Computed values

PBE+D3 run on monoclinic Al2PAs [Cm, No. 8], Te replacing As, -3.6% biaxial strain in the (11-20) plane (cubic {110}), 25% Te substitution finished: calculated largest eigenvalue gap in the neighborhood of the Fermi level = 0.324 eV, calculated E_gap (HOMO-LUMO) = 0.000 eV
rev-vdW-DF2 run on Ge2SbAsTe5 [P3m1], neutral Te vacancy (next to 3 Ge and 3 Sb), 36-atom cell, from the pure elements finished: E_f = 1.85 eV
LDA run on B2 NiAl [Pm-3m] finished: E_f = -0.70 eV/atom [experiment: formation enthalpy -118 kJ/mol (β′, 298 K)]
HSE06+D3(BJ) run on monoclinic In5As4Sb [Cm, No. 8] finished: calculated E_gap (HOMO-LUMO) = 0.111 eV
PBEsol0 run on orthorhombic PbNa2O2 [P212121, No. 19], neutral O vacancy (next to 5 Na and 1 Pb), supercell size: 40 atoms (remark: doubtful) finished: calculated largest eigenvalue gap in the neighborhood of the Fermi level = 2.048 eV
vdW-DF-cx run on Pb2HfTiO6 [Pmm2] (remark: doubtful: it includes the strain energy of another functional's geometry) finished: E_f = -2.66 eV/atom
LDA run on rhombohedral Al2GaInO6 [R3, No. 146] finished: conduction-band effective mass = 0.32 mₑ
PBE run on monoclinic Si3Ge2C [Pm, No. 6] finished: ρ = 3.812 g/cm³, mean NN distance = 2.135 Å, cell length a = 6.368 Å, lattice constant b = 3.641 Å, lattice parameter c = 9.075 Å, lattice angle β of the conventional cell = 90.34 deg